Q: What does HSE06+D3(BJ) give for a neutral Te self-interstitial (Te_{i}) in monoclinic Mo4S7Te (Cm) (24 atoms per supercell) (remark: doubtful: the cells may differ in a second way, such as a distortion that only some of them made, so their differences needn't come from the stated change)?
A: The theoretical largest E_g near the Fermi energy is 0.237 eV and the theoretical energy separation between the highest filled and lowest empty states is 0.237 eV.

Q: What does DFT-HSE06 give for triclinic RuMo2Se4 (P-1)?
A: The a-axis lattice constant is 6.673 Å, the cell length b is 6.679 Å and the lattice constant c is 6.796 Å.

Q: What does DFT-r2SCAN give for the (11-20) surface of Al5P2As2Sb (R3m) (8.0 Å film)?
A: The conduction band minimum below the vacuum level is 4.17 eV.

Q: What does N12 give for Lu at the Y position (LuY) in tetragonal yttrium disilicide (1/10 substitution)?
A: The ΔE_sub is 0.33 eV.

Q: What does SG4 give for tetragonal CuCs2BrCl6 (I4/mmm) (remark: doubtful)?
A: The hole effective mass (harmonic mean over directions) is 0.632 mₑ.

Task: estimate the DFT (LDA) result for Ge at the Al position (GeAl) (next to 8 Al and 4 Mg) in orthorhombic Al2Mg (Fddd) (1/16 substitution).
Answer: N(E) within ~0.4 eV of E_F 0.408 states/eV per atom

Q: What does DFT-PBEsol give for monoclinic Rh8RuOs (P2/m)?
A: The longitudinal sound velocity v_l (polycrystalline) is 6.411 km s⁻¹, the v_t (polycrystal) is 3.701 km s⁻¹ and the Debye temperature derived from elastic moduli is 513.4 K.

Task: estimate the SOGGA11 result for Al at the B position (AlB) in calcite-type ytterbium orthoborate (1/8 substitution).
Answer: ΔE_sub 0.56 eV

Q: What does DFT-PBEsol give for tetragonal CuYBC (P4/nmm)?
A: The lowest zone-center optical phonon frequency (negative if imaginary) is 124.6 cm⁻¹.

Q: What does DFT-r2SCAN give for hexagonal Cu6Ca6As3PSb2 (P-6)?
A: The volume per atom is 19.6 Å3/atom.

Task: estimate the DFT-PBEsol result for the (010) surface of HfPd6Zn5 (Cmmm) (6.0 Å film).
Answer: surface energy per unit area 1.58 J m-2

Q: What does r2SCAN+rVV10 give for tetragonal BiSnCu2Au2 (I4mm)?
A: The formation enthalpy is 0.00 eV atom⁻¹.

Q: What does DFT-r2SCAN give for monoclinic Sn4TiHf7 (C2/m)?
A: The volume per atom is 20.9 Å3/atom.

Q: What does DFT-PBEsol give for orthorhombic AlHg2CuTe4 (Pmn21)?
A: The formation enthalpy is -0.21 eV atom⁻¹.

Task: estimate the EAM (force field) result for monoclinic CuPt3Pd3Co4Fe (Pm).
Answer: volume per atom 12.9 Å3/atom

Q: What does DFT-r2SCAN give for As substituting for Au in A15 Ta3Au (Pm-3n) (1 in 8)?
A: The a-axis lattice constant is 5.207 Å, the avg. dopant–NN distance (12 neighbors) is 2.838 Å and the relative change in volume per atom is -0.512 %.

Q: What does DFT-PBEsol give for K3NiO2 (P42/mnm)?
A: The N(E) within ~0.4 eV of E_F is 0.470 states/eV per atom, the electron spin polarization in an energy window around E_F is -98.34 % and the maximum site-projected spin moment is 0.748 μ_B.

Task: estimate the r2SCAN+rVV10 result for cubic Fe8Mn3Si5 (Pm-3m).
Answer: N(E) within ~0.4 eV of E_F 0.530 states/eV per atom, electron spin polarization in an energy window around E_F 91.70 % and maximum site-projected spin moment 2.928 μ_B

Task: estimate the DFT (LDA) result for tetragonal Mg4BaGe3 (P4/mmm).
Answer: N(E) within ~0.4 eV of E_F 0.167 states/eV per atom

Task: estimate the HISS result for the (100) surface plane of orthorhombic In3N2P (Imm2) (film thickness 3.7 Å).
Answer: theoretical energy gap 2.71 eV

Q: What does HISS give for the neutral B vacancy (VB) (site 1 of 2) in monoclinic PrCa4B3O10 (Cm) (36 atoms per supercell)?
A: The theoretical energy separation between the highest filled and lowest empty states is 2.153 eV, the total magnetization of the cell is 3 μ_B and the maximum site-projected spin moment is 1.861 μ_B.

Task: estimate the DFT-r2SCAN result for the (010) surface plane of orthorhombic Cu5PtSc6 (Cmmm) (film thickness 13.6 Å).
Answer: N(E) within ~0.2 eV of E_F 0.739 states/eV per atom

Task: estimate the DFT-PBEsol result for a film, in (001) orientation, of TiZrSi (film thickness ~7 Å, plane indexed on the ordered lattice, Nb replacing the outermost Zr atoms).
Answer: theoretical energy gap 0.00 eV

Q: What does DD-r2SCANH give for neutral P on the Si site (PSi) in cadmium silicon diphosphide chalcopyrite (40 atoms per supercell) (remark: doubtful: the run may have ended in a false, metastable or unconverged electronic or spin state)?
A: The theoretical largest E_g near the Fermi energy is 1.752 eV, the theoretical energy separation between the highest filled and lowest empty states is 0.000 eV, the total magnetization of the cell is 0.245 μ_B and the maximum site-projected spin moment is 0.030 μ_B.
In experiments on undoped CdSiP2 (I-42d), the band gap is 2.2 eV.

Q: What does HSE12 give for tetragonal GaTiMg2 (P4/mmm)?
A: The N(E) within ~0.4 eV of E_F is 0.389 states/eV per atom.

Q: What does LAK give for orthorhombic NiCo5ZrSi6 (Cmm2) (remark: doubtful: the run may have ended in a false, metastable or unconverged electronic or spin state)?
A: The net magnetization is 0.40 Bohr magnetons per atom.

Q: What does GAM give for a neutral O vacancy (2-fold site) in K2SrCr2O8 (R-3m) (52-atom cell)?
A: The total magnetization of the cell is 2 μ_B and the maximum site-projected spin moment is 1.831 μ_B.

Task: estimate the DFT-r2SCAN result for trigonal Bi2ZnO6 (P-31m).
Answer: volume per atom 12.8 Å3/atom

Q: What does AM05 give for Te substituting for S in CdHg2S2Se (Cmc21) (1 in 12) (remark: doubtful: it includes the strain energy of another functional's geometry)?
A: The ΔE_sub is 0.21 eV.

Task: estimate the DFT-HSE06 result for the (101) surface plane of tetragonal Co2IrHf2 (P4/mbm) (film thickness 9.1 Å) (remark: doubtful).
Answer: N(E) within ~0.2 eV of E_F 0.463 states/eV per atom

Task: estimate the r2SCAN+D3(BJ)-ATM result for the (110) surface of AgCu4Zn5 (P4/mmm) (6.0 Å film).
Answer: N(E) within ~0.2 eV of E_F 0.344 states/eV per atom

Task: estimate the DFT-r2SCAN result for a neutral As self-interstitial (As_{i}) in tetragonal Sc2K2As2O (I4/mmm) (35-atom supercell, elemental reference states).
Answer: E_f 2.09 eV